{"compound": "Ta3NbP4", "space_group": "C2", "method": "DFT-PBE", "calculated band gap [eV]": 0.00}
{"compound": "trigonal Ru9Hg3BC2", "space_group": "P-3m1", "method": "DFT-PBE", "net magnetic moment [μB/atom]": 0.27}